Calculated properties

| crystal | case | functional | remark | result |
|---|---|---|---|---|
| amorphous InGaZnO4 | O atom (bonded to 2 Ga and 2 Zn at 1.82 to 2.35 Å), defect-free, quenched sample 5 | HSE06 on r2SCAN geometries | such values missed their lab check; a learned potential made the glass; the sign means little, as η is near 1 | quadrupole coupling C_Q of ¹⁷O -3.09 MHz |
| gaseous Fe(OH) | name: hydroxoiron | CCSD(T)//ωB97X-D3(BJ) | not checked against measurements | anion vertical detachment energy 1.29 eV |